Simulation summary

When PtNi4 (I4/m) (+2.4% biaxial strain in the (001) plane) is calculated with DFT-PBEsol, the elastic strain energy is 9.531 meV/atom and the average of the two in-plane principal stresses (tension taken as positive) is 5.130 GPa. When hexagonal intermetallic Zr3Co2Ga3 (P-62m) ([1-100], [0001] shear strain component = +2.25%) is calculated with CHGNet 0.3.0 (machine-learned potential), the elastic strain energy is 0.353 meV/atom and the shear stress σs is 0.338 GPa. We ran SevenNet-0 (machine-learned potential) on tetragonal intermetallic Ti4FeAu3 (P4/mmm) (-0.75% (110) biaxial strain) and found that its elastic strain energy is 0.731 meV/atom and its average of the two in-plane principal stresses (tension taken as positive) is -0.973 GPa. We ran revTPSS on orthorhombic indium gallium aluminum nitride (In2GaAlN4) (Amm2) (+0.5% uniaxial strain parallel to [100]) and found that its elastic strain energy is 0.153 meV/atom and its uniaxial tensile stress (negative in compression) is 0.971 GPa. When K2BaPtO4 (I-4m2) (+2% biaxial strain in the (001) plane) is calculated with SevenNet-0 (machine-learned potential), the elastic strain energy is 6.886 meV/atom and the average of the two in-plane principal stresses (tension taken as positive) is 2.847 GPa. When rhombohedral tin bismuth selenide (SnBiSe3) (R-3) (+1.6% biaxial strain in (0001), no Poisson relaxation) is calculated with r2SCAN+D3(BJ), the elastic strain energy is 4.261 meV/atom and the average of the two in-plane principal stresses (tension taken as positive) is 1.467 GPa. When delafossite ScCuO2 (R-3m) (+1.5% biaxial strain in the (0001) plane) is calculated with DFT-PBEsol, the elastic strain energy is 3.371 meV/atom and the average of the two in-plane principal stresses (tension taken as positive) is 3.294 GPa. We ran r2SCAN+D3(BJ) on γ-InSe (R3m) (-2% uniaxial strain parallel to [1-100]) and found that its elastic strain energy is 2.279 meV/atom and its uniaxial tensile stress (negative in compression) is -1.208 GPa. We ran PET-OMat-S (machine-learned potential) on tetragonal intermetallic TaMnNiRh (I-4m2) (+1.5% uniaxial strain parallel to [001]) and found that its elastic strain energy is 1.094 meV/atom and its uniaxial tensile stress (negative in compression) is 1.615 GPa. When tetragonal lead cadmium tin sulfide (Pb2CdSnS4) (P4mm) (+1.5% biaxial strain in (001), no Poisson relaxation) is calculated with PET-OMat-S (machine-learned potential), the elastic strain energy is 4.512 meV/atom and the average of the two in-plane principal stresses (tension taken as positive) is 1.813 GPa. We ran PET-MAD-S 1.6 (machine-learned potential) on trigonal C5 Si2 Ti1 V2 (P3m1) (+1% (0001) biaxial strain) and found that its elastic strain energy is 2.608 meV/atom and its average of the two in-plane principal stresses (tension taken as positive) is 3.623 GPa. When hexagonal intermetallic HfZrCu2Ga2 (P-6m2) (+1% uniaxial strain parallel to [0001]) is calculated with MACE-MPA-0 (machine-learned potential), the elastic strain energy is 0.502 meV/atom and the uniaxial tensile stress (negative in compression) is 0.985 GPa. We ran PET-OMat-S (machine-learned potential) on Ce2PdIn8 (P4/mmm) (+3% uniaxial strain along [100], other dimensions held) and found that its elastic strain energy is 6.596 meV/atom and its uniaxial tensile stress (negative in compression) is 2.694 GPa. When rhombohedral Cs2 Cu1 K1 Rb2 Sb2 (R-3m) (+1% (10-10) biaxial strain) is calculated with DFT (r2SCAN), the elastic strain energy is 0.655 meV/atom and the average of the two in-plane principal stresses (tension taken as positive) is 0.279 GPa. We ran PET-OMAD-S (machine-learned potential) on Sc5SiSe4S (C2/m) (-2% biaxial strain in the (001) plane) and found that its elastic strain energy is 8.862 meV/atom and its average of the two in-plane principal stresses (tension taken as positive) is -3.512 GPa. When tetragonal indium gallium antimonide (In7GaSb8) (P-4m2) (-0.8% uniaxial strain parallel to [110]) is calculated with DFT (r2SCAN), the elastic strain energy is 0.220 meV/atom and the uniaxial tensile stress (negative in compression) is -0.283 GPa. When tetragonal O6 Se1 Y2 (I-42m) (-3% (110) biaxial strain) is calculated with DFT-PBEsol, the elastic strain energy is 20.96 meV/atom and the average of the two in-plane principal stresses (tension taken as positive) is -8.463 GPa. We ran MACE-MPA-0 (machine-learned potential) on beta-CuCNS (R3m) (+1.6% uniaxial strain parallel to [11-20]) and found that its elastic strain energy is 0.335 meV/atom and its uniaxial tensile stress (negative in compression) is 0.376 GPa. When InAl5As3P3 (P3m1) (-2.25% uniaxial strain along [11-20]) is calculated with DFT-PBEsol, the elastic strain energy is 3.940 meV/atom and the uniaxial tensile stress (negative in compression) is -2.506 GPa. When orthorhombic mercury zinc selenide (Hg3ZnSe4) (Amm2) (+1.5% (100) biaxial strain) is calculated with SOGGA, the elastic strain energy is 3.057 meV/atom and the average of the two in-plane principal stresses (tension taken as positive) is 1.250 GPa. When tetragonal tungsten carbide (WC) (P4/nmm) (+2.25% (100) biaxial strain) is calculated with PET-OMAD-S (machine-learned potential), the elastic strain energy is 18.00 meV/atom and the average of the two in-plane principal stresses (tension taken as positive) is 11.79 GPa. We ran DFT-PBEsol on orthorhombic tridymite (SiO2) (C2221) (+1% uniaxial strain along [100]) and found that its elastic strain energy is -0.021 meV/atom and its uniaxial tensile stress (negative in compression) is 0.492 GPa. We ran MEAM (force field) on NiCu6 (C2/m) (-0.75% uniaxial strain along [010]) and found that its elastic strain energy is 0.335 meV/atom and its uniaxial tensile stress (negative in compression) is -1.250 GPa. We ran PET-OMAD-S (machine-learned potential) on orthorhombic hafnium vanadium tantalum carbide (HfV2Ta6C6) (Immm) (-1.2% (010) biaxial strain) and found that its elastic strain energy is 5.329 meV/atom and its average of the two in-plane principal stresses (tension taken as positive) is -5.840 GPa.